Task: estimate the DFT code (PBE, 216 sites) result for ClV (q = +1) with a side-site Sn and a back-site Sn in zinc-blende SiC under applied strain components of −2%, +2% and −2%.
Answer: zero-field splitting parameter D 946.8 MHz, E 21.4 MHz, Fermi contact interaction for carbon-13 at C1 103 MHz and anisotropic HFCC b of ¹³C at C1 18.4 MHz

Q: What does PBE spin-spin tensor give for SV⁰ in 3C-SiC at (−1.4, +0.4, +1)% strain?
A: The zero-field splitting parameter D is 1635 MHz and the E is 31.8 MHz.

Task: estimate the VASP (HSE06) result for the NV⁻ center in diamond.
Answer: zero-field splitting parameter D 3344 MHz, E 0.751 MHz, Fermi contact interaction for carbon-13 at C1 116 MHz and anisotropic HFCC b of ¹³C at C1 28.2 MHz